Computed values

Within SevenNet-l3i5 (machine-learned potential), InBi3Te4 in I4/mmm is found to have a Hill-averaged shear modulus G_H of 10.66 GPa, an isotropic Young's modulus in the Voigt–Reuss–Hill (VRH) scheme of 29.42 GPa, an elastic tensor component C11 of 81.09 GPa, an elastic tensor component C12 of 24.58 GPa, an elastic tensor component C13 of 20.66 GPa and an elastic tensor component C33 of 75.16 GPa.

The (112̄0) surface of Ba₂SnTe₃ in P3̄m1 (7.1-Å-thick slab) was studied in HSE06 hybrid DFT, where its electron affinity (EA) equals 2.82 eV.